Calculated properties

We ran BEEF-vdW on the Y-Ni-Zn compound YNi₃Zn₂ (space group P6/mmm, hexagonal) and found that its formation energy is -0.38 eV atom⁻¹. In experiments on Cs2ZnCl4 (Pnma), the formation enthalpy is -1340.5 kJ/mol (298.2 K, solution calorimetry). When caesium tetrachlorozincate (space group I4/mmm, tetragonal) is calculated with PET-OMat-S (machine-learned potential), the formation energy is -1.78 eV atom⁻¹. We ran SG4 on Sb4GaNAs4 (space group I-4) and found that its formation energy is 0.23 eV atom⁻¹. When NaLi₂Sb (sodium lithium antimonide) (space group Amm2, orthorhombic) is calculated with HSE06, the formation energy is -0.56 eV atom⁻¹. When the Cd-Rh-In compound CdRh₂In (space group Fm3̄m, cubic) is calculated with PET-OMAD-S (machine-learned potential), the formation energy is -0.31 eV atom⁻¹. We ran HSE06 on Rb₂SnZn₂Te₄ (rubidium tin zinc telluride) (space group C2/m, monoclinic) and found that its formation energy is -0.74 eV atom⁻¹. When the Sr-Ba-La-Zn compound Sr₈BaLaZn₂ (space group I4/mmm, tetragonal) is calculated with HSE06, the formation energy is 0.03 eV atom⁻¹. When Ge1 O6 S1 Sr1 (space group P312, trigonal) is calculated with RPA@r²SCAN, the formation energy is -1.85 eV atom⁻¹.